Task: estimate the DFT (r2SCAN) result for the (01-12) surface of lithium metaniobate (LiNbO3) (R3c) (LiNbO3-type structure, 18.7 Å slab, relaxed in the 1×1 cell, cut between atomic planes 0.98 Å apart, with Li outermost on one side and O on the other, on the side cut with O outermost, for the outermost O atom) (remark: may depend on the slab's thickness).
Answer: outward displacement from the ideal bulk position 0.15 Å, lateral displacement relative to the bulk-terminated position 0.23 Å, Bader effective charge Q -1.15 e and d_min(O-Nb) 1.874 Å

Q: What does r²SCAN+rVV10 give for Ruddlesden-Popper-type Sr5Ti4O13 (stress-free, space group Ccce, the ideal Ruddlesden-Popper cell's axes a ≤ b) (remark: this method missed its lab check; functionals disagree on whether it's polar; the soft mode is very sensitive to the pseudopotentials)?
A: The soft phonon frequency for polarization along a is 48 cm-1, the b-axis soft-mode frequency is 48 cm-1, the c-axis soft-mode frequency is 174 cm-1, the fraction of the a-axis ionic permittivity due to the soft mode is 0.40, the soft-mode share of the b-axis lattice permittivity is 0.40 and the relative contribution of the soft mode to the lattice dielectric constant along c is 0.13.

Q: What does HSE06 at r²SCAN's lattice give for the H-Ga pair (H_i–Ga_Al) in wurtzite aluminium nitride (P6_3mc) (charge +1, Cs symmetry, local vibrational mode: the only one, mainly a stretch of N-H) (remark: the structure may be metastable in r2SCAN)?
A: The harmonic vibrational wavenumber is 3654 cm-1.

Q: What does DFT (r2SCAN) give for an O atom (bonded to 1 In, 1 Ga and 1 Zn; 1.79 Å from the defect) at interstitial H (charge -1; as a hydroxyl; nearest metals Zn at 2.4 Å, In at 2.7 Å, In at 2.8 Å, Ga at 2.9 Å and In at 3.1 Å) in amorphous In-Ga-Zn-O (In:Ga:Zn = 2:2:1) (remark: not checked against measurements; a learned potential made the glass; metals trap two of the electrons, and in HSE06 such forms are almost never as stable as charge +1; without the cell's charged background, about 0.2 eV higher per unit of positive charge; with the core hole its sign may differ)?
A: The initial-state O 1s core-level binding energy shift relative to the O average in the defect-free film is -0.41 eV and the initial-state O 1s core-level shift (CLS) from the same atom's binding energy in the pristine structure is 0.19 eV.

Q: What does optB88-vdW//rev-vdW-DF2 give for the reaction BN* → B* + N* on Si-terminated C54-TiSi2(111) (remark: the same calculation in rev-vdW-DF2 missed its lab check; the surface itself rearranges; the barrier may be too low, as DFT didn't follow the whole path)?
A: The barrier height from the adsorbed reactant to the transition state is 1.28 eV.

Q: What does r²SCAN+rVV10 give for ZnEt2 adsorbed on fluorinated bixbyite In2O3(111), with 3.4 bridging F per nm² (coverage 0.56 per nm², intact) (remark: not checked against measurements; at best metastable, as a reacted form is lower in r2SCAN+rVV10; a bond of the surface opens)?
A: The adsorption energy, defined as E(adsorbate/surface) − E(surface) − E(free adsorbate) is -1.34 eV.

Task: estimate the r²SCAN+rVV10 result for one CH4 molecule in amorphous SiBCN with 8% H (modelled as Si28B24N54C8H10) (at one cell's lowest site, centred 3.09 Å from the nearest atom of the undisturbed glass, closest contact H to H 2.58 Å, at rest) (remark: the glass is a bond-switching model; for the intact gas, which may also react with the glass).
Answer: 7th largest harmonic wavenumber of the guest species with the host immobilized 1310 cm-1, 8th largest harmonic wavenumber of the guest species with the host immobilized 1310 cm-1, 9th largest harmonic wavenumber of the guest species with the host immobilized 1300 cm-1, 10th largest harmonic wavenumber of the guest species with the host immobilized 150 cm-1, 11th largest harmonic wavenumber of the guest species with the host immobilized 130 cm-1 and 12th largest harmonic wavenumber of the guest species with the host immobilized 120 cm-1

Q: What does ωB97M-V//ωB97X-D3(BJ) give for the reactant complex of the gas-phase reaction MoO2Br2 + Si(OH)3(Si(OH)3) → Mo(OSi(OH)3)2Br2 (singlet; second reactant: a molecular model of an oxygen vacancy, which is an Si-Si bond; surface modeled: silica) (remark: not checked against measurements)?
A: The relative enthalpy ΔH at 298 K (isolated reactants taken as zero) is -45.1 kJ mol⁻¹.